DFT results

crystal & system & method & remark & energy relative to H on the surface [eV] \\
\hline
interstitial hydrogen just below the rhodium (111) surface & H coverage 14.2 atoms/nm² (8 per cell), most weakly bound atom at its most stable site 2.15–4.3 Å below the surface, the rest staying adsorbed & rev-vdW-DF2 & this method missed its lab check on pure metals & 0.75 \\
interstitially dissolved hydrogen just under the stepped (321) face of molybdenum & least strongly bound atom of the H adlayer (10.8 nm⁻², 6 per cell), lowest-energy site at a depth of up to 2.15 Å, other adatoms remaining on the surface & BEEF-vdW on rescaled rev-vdW-DF2 geometries & the same calculation in rev-vdW-DF2 missed its lab check on pure metals & 1.08 \\
interstitial hydrogen just below the iridium (111) surface & H coverage 10.3 atoms/nm² (6 per cell), most weakly bound atom at its most stable site 2.15–4.3 Å below the surface, the rest staying adsorbed & rev-vdW-DF2 & this method missed its lab check on pure metals & 1.41 \\